First-principles data

wurtzite GaN in P63mc, F on N's site next to Mn on Ga's site, charge -1, spin 5/2, about C1 symmetry, nucleus: Mn with 3 N at 2.04 to 2.09 Å and 1 F at 2.09 Å, part of the defect and with the most spin
functional: HSE06
remark: not checked against measurements
manganese-55 quadrupolar coupling constant: 64.3 MHz
η: 0.25

zinc-blende SiGe, interstitial Mn atom (Mn<sub>i</sub>), an ordered alloy, charge +2, spin 5/2, about Td symmetry, nucleus: Mn with 4 Si at 2.51 to 2.52 Å and 6 Ge at 2.83 Å, part of the defect and with the most spin
functional: HSE06
remark: not checked against measurements
manganese-55 quadrupolar coupling constant: 0.00 MHz